Hf3Zr2Ge4 (space group P21/c) by r²SCAN -> average Bader volume of Hf 15.1 Å^3, average Bader volume of Zr 16.3 Å^3, average Bader volume of Ge 22.9 Å^3
Mo2CrSi (space group Ama2) by r²SCAN -> average Bader volume of Mo 14.7 Å^3, average Bader volume of Cr 10.8 Å^3, average Bader volume of Si 14.6 Å^3
ScRh₅Al₄ (space group P4/mmm, #123) by r²SCAN -> average Bader volume of Sc 9.6 Å^3, average Bader volume of Rh 21.5 Å^3, average Bader volume of Al 5.3 Å^3
Ba₃ZnSi₃ (space group Imm2, #44) by r²SCAN -> average Bader volume of Ba 30.3 Å^3, average Bader volume of Zn 20.9 Å^3, average Bader volume of Si 32.0 Å^3
Ga₂TeSeS (space group Cc, #9) by r2SCAN+rVV10 -> average Bader volume of Ga 15.1 Å^3, average Bader volume of Te 38.0 Å^3, average Bader volume of Se 32.0 Å^3, average Bader volume of S 31.5 Å^3
Ag₃IrF₈ (space group C2, #5) by r²SCAN -> average Bader volume of Ag 18.7 Å^3, average Bader volume of Ir 12.1 Å^3, average Bader volume of F 13.4 Å^3
Zr₄N₃ (space group I4/mmm, #139) by r²SCAN -> average Bader volume of Zr 14.7 Å^3, average Bader volume of N 12.7 Å^3
Na2BiAsTe4 (space group P2/m) by r2SCAN+rVV10 -> average Bader volume of Na 10.3 Å^3, average Bader volume of Bi 25.8 Å^3, average Bader volume of As 20.7 Å^3, average Bader volume of Te 44.0 Å^3
Cs₂KMn₃F₁₂ (space group C2/c, #15) by r2SCAN+U -> average Bader volume of Cs 36.7 Å^3, average Bader volume of K 18.5 Å^3, average Bader volume of Mn 7.7 Å^3, average Bader volume of F 15.3 Å^3
KNbS₂ (space group P6₃/mmc, #194) by r²SCAN -> average Bader volume of K 19.0 Å^3, average Bader volume of Nb 14.0 Å^3, average Bader volume of S 23.9 Å^3
Pd₃IrSe₈ (space group R-3m, #166) by r2SCAN+rVV10 -> average Bader volume of Pd 15.4 Å^3, average Bader volume of Ir 17.0 Å^3, average Bader volume of Se 24.4 Å^3
GaAl₈ (space group I4/mmm, #139) by r²SCAN -> average Bader volume of Ga 19.9 Å^3, average Bader volume of Al 15.5 Å^3
C₇H₈CuN₄S₂ (space group P-1, #2) by r2SCAN+rVV10 -> average Bader volume of Cu 11.8 Å^3, average Bader volume of C 9.3 Å^3, average Bader volume of N 13.5 Å^3, average Bader volume of H 5.5 Å^3, average Bader volume of S 29.0 Å^3
Sc2HfRh5Si2 (space group P4/mbm) by r²SCAN -> average Bader volume of Sc 10.5 Å^3, average Bader volume of Hf 13.3 Å^3, average Bader volume of Rh 20.0 Å^3, average Bader volume of Si 11.0 Å^3
Cs2KRhF6 (space group Fm-3m) by r²SCAN -> average Bader volume of Cs 33.7 Å^3, average Bader volume of K 17.6 Å^3, average Bader volume of Rh 11.7 Å^3, average Bader volume of F 14.9 Å^3
C₁₄H₁₄MnN₁₀ (space group P-1, #2) by r2SCAN+rVV10 -> average Bader volume of Mn 10.1 Å^3, average Bader volume of C 9.8 Å^3, average Bader volume of N 14.1 Å^3, average Bader volume of H 6.2 Å^3
LiGeS2 (space group P-1) by r²SCAN -> average Bader volume of Li 4.1 Å^3, average Bader volume of Ge 14.4 Å^3, average Bader volume of S 32.9 Å^3
BaCa2Ti2O7 (space group I4/mmm) by r²SCAN -> average Bader volume of Ba 20.1 Å^3, average Bader volume of Ca 12.2 Å^3, average Bader volume of Ti 6.7 Å^3, average Bader volume of O 13.4 Å^3
Hf2MoGa (space group P4/mmm) by r²SCAN -> average Bader volume of Hf 15.2 Å^3, average Bader volume of Mo 21.9 Å^3, average Bader volume of Ga 20.1 Å^3
Ag₂AuSn₂ (space group P-1, #2) by r²SCAN -> average Bader volume of Ag 19.5 Å^3, average Bader volume of Au 23.9 Å^3, average Bader volume of Sn 23.8 Å^3
Sn₂Sb (space group I4/mmm, #139) by r2SCAN+rVV10 -> average Bader volume of Sn 26.4 Å^3, average Bader volume of Sb 28.5 Å^3
SrMnN₃ (space group Cmcm, #63) by r²SCAN -> average Bader volume of Sr 17.5 Å^3, average Bader volume of Mn 9.6 Å^3, average Bader volume of N 13.7 Å^3
Ag₂HgGeSe₂S₂ (space group Fmm2, #42) by r2SCAN+rVV10 -> average Bader volume of Ag 22.5 Å^3, average Bader volume of Hg 25.9 Å^3, average Bader volume of Ge 14.7 Å^3, average Bader volume of Se 29.2 Å^3, average Bader volume of S 25.6 Å^3
SrMnPu₂N₄ (space group Cmcm, #63) by r²SCAN -> average Bader volume of Sr 18.0 Å^3, average Bader volume of Mn 10.2 Å^3, average Bader volume of Pu 17.1 Å^3, average Bader volume of N 14.8 Å^3
Cs₂DyLuS₄ (space group P-3m1, #164) by r2SCAN+rVV10 -> average Bader volume of Cs 34.2 Å^3, average Bader volume of Dy 15.7 Å^3, average Bader volume of Lu 14.2 Å^3, average Bader volume of S 31.1 Å^3
Zr₂AsTe₂ (space group R-3m, #166) by r2SCAN+rVV10 -> average Bader volume of Zr 14.7 Å^3, average Bader volume of As 26.7 Å^3, average Bader volume of Te 37.4 Å^3
Pd₄GeAs (space group Pnma, #62) by r²SCAN -> average Bader volume of Pd 16.0 Å^3, average Bader volume of Ge 12.4 Å^3, average Bader volume of As 15.7 Å^3
Y3Sb (space group P42/n) by r2SCAN+rVV10 -> average Bader volume of Y 25.5 Å^3, average Bader volume of Sb 42.0 Å^3
FrCuPaS₃ (space group Cmcm, #63) by r2SCAN+rVV10 -> average Bader volume of Fr 40.4 Å^3, average Bader volume of Cu 13.7 Å^3, average Bader volume of Pa 19.9 Å^3, average Bader volume of S 29.8 Å^3
NiIrS₄ (space group P2₁/c, #14) by r²SCAN -> average Bader volume of Ni 10.3 Å^3, average Bader volume of Ir 15.2 Å^3, average Bader volume of S 16.8 Å^3
Ho₃GaO₆ (space group Cmc2₁, #36) by r²SCAN -> average Bader volume of Ho 12.9 Å^3, average Bader volume of Ga 9.2 Å^3, average Bader volume of O 13.6 Å^3
CrPO4 (space group Pnma) by r2SCAN+U -> average Bader volume of Cr 7.9 Å^3, average Bader volume of P 2.7 Å^3, average Bader volume of O 13.4 Å^3